Simulation summary

| crystal | case | method | remark | result |
|---|---|---|---|---|
| GaN (wurtzite), Lu content 8.33% of cation sites | (0001) thin film, in-plane biaxial strain +1%, one Ga₄₄Lu₄N₄₈ quasirandom supercell, homogeneous ferroelectric switching along the path through the planar h-BN-like configuration | r2SCAN+rVV10 | not checked against measurements | polarization switching barrier 465.2 meV per formula unit; energy of the switched state relative to the initial state, with the dopant sites unchanged 0.1 meV per formula unit; ½ΔP on switching, c-axis component 124.6 μC/cm2 |
| AlN (wurtzite), Dy content 16.7% of cation sites | stress-free, one Al₄₀Dy₈N₄₈ SQS, homogeneous ferroelectric reversal along the path through the layered-hexagonal nonpolar reference | r2SCAN+rVV10 | not checked against measurements | polarization switching barrier 250.7 meV per formula unit; energy of the switched state relative to the initial state, with the dopant sites unchanged 5.7 meV per formula unit; ½ΔP on switching, c-axis component 121.0 μC/cm2 |
| wurtzite Ga0.75Sc0.25N with La on 12.5% of the cation sites | stress-free, one quasi-random Ga30Sc12La6N48 cell, lowest unconstrained path found for polarization reversal in 48 formula units | r²SCAN | not checked against measurements | polarization switching barrier 46.7 meV per formula unit |
| wurtzite GaN with Ca on 16.7% of the cation sites and Ge on 16.7% of the cation sites | stress-free, one quasi-random Ga32Ca8Ge8N48 cell, uniform polarization reversal through the layered hexagonal structure | GGA-PBEsol | not checked against measurements | polarization switching barrier 359.4 meV per formula unit; energy of the switched state relative to the initial state, with the dopant sites unchanged -1.2 meV per formula unit; ½ΔP on switching, c-axis component 125.1 μC/cm2 |